Calculated properties

## Mg₃MoO₆ (R3, rhombohedral)
DFT (r2SCAN) results
net magnetic moment μ: 0.0 Bohr magnetons per atom

## BaAg₂Hg₂S₄ (P4/nbm, tetragonal)
r²SCAN+rVV10 results
net magnetic moment μ: 0.0 Bohr magnetons per atom

## C2O2S3 (P21)
r²SCAN+D4 results
net magnetic moment μ: 0.0 Bohr magnetons per atom

## Cu2HfO4 (I41/a)
DFT (r2SCAN) results
net magnetic moment μ: 0.0 Bohr magnetons per atom

## GdAl₂Si₂C₄ (P3̄m1, trigonal)
DFT (r2SCAN) results
net magnetic moment μ: 0.0 Bohr magnetons per atom

## Ni₃GeTe₂ (P6₃/mmc, hexagonal)
DFT (PBE) results
net magnetic moment μ: 0.0 Bohr magnetons per atom

## TlCdVO₄ (Cc, monoclinic)
DFT (LDA) results
net magnetic moment μ: 0.0 Bohr magnetons per atom

## LiYPd₂ (Fm3̄m, cubic)
DFT (PBE) results
net magnetic moment μ: 0.0 Bohr magnetons per atom

## Ba₃Mn₂Sb₂F₄ (I4/mmm, tetragonal)
DFT (PBE) results
net magnetic moment μ: 0.0 Bohr magnetons per atom

## CaZrTeO₆ (P321, trigonal)
DFT (r2SCAN) results
net magnetic moment μ: 0.0 Bohr magnetons per atom

## CaHf₂O₂ (R3̄m, rhombohedral)
DFT (r2SCAN) results
net magnetic moment μ: 0.0 Bohr magnetons per atom

## Rb₂Ba₂V₃F₁₂ (R3̄m, rhombohedral)
r²SCAN+U results
remark: the magnetic order is undecided
net magnetic moment μ: 0.2 Bohr magnetons per atom

## tetragonal CsTcO₄
DFT (r2SCAN) results
net magnetic moment μ: 0.0 Bohr magnetons per atom

## Mg2GeSiO6 (R3)
DFT (r2SCAN) results
net magnetic moment μ: 0.0 Bohr magnetons per atom

## CaRu₄O₈ (I4/m, tetragonal)
DFT (r2SCAN) results
net magnetic moment μ: 0.1 Bohr magnetons per atom

## Rb₂PtAs₂ (Cmcm, orthorhombic)
r²SCAN+rVV10 results
net magnetic moment μ: 0.0 Bohr magnetons per atom

## Gd3Pd4Au2In3 (I4/mmm)
DFT (r2SCAN) results
net magnetic moment μ: 0.0 Bohr magnetons per atom

## SrSiOS2 (P21)
DFT (r2SCAN) results
net magnetic moment μ: 0.0 Bohr magnetons per atom

## ordered AuI₀.₂₅Cl₁.₇₅ (P1, triclinic)
DFT (r2SCAN) results
net magnetic moment μ: 0.0 Bohr magnetons per atom

## CoMnO4 (C2/c)
r²SCAN+U results
net magnetic moment μ: 0.0 Bohr magnetons per atom

## TlZnCl₄ (P3̄, trigonal)
DFT (r2SCAN) results
net magnetic moment μ: 0.0 Bohr magnetons per atom

## Na₂CuFeO₄ (C2/m, monoclinic)
r²SCAN+U results
net magnetic moment μ: 0.0 Bohr magnetons per atom

## NaCuSe (P4/nmm, tetragonal)
HSEsol results
net magnetic moment μ: 0.0 Bohr magnetons per atom

## UNi₃B₂ (P6/mmm, hexagonal)
DFT (r2SCAN) results
remark: the magnetic order is undecided
net magnetic moment μ: 0.5 Bohr magnetons per atom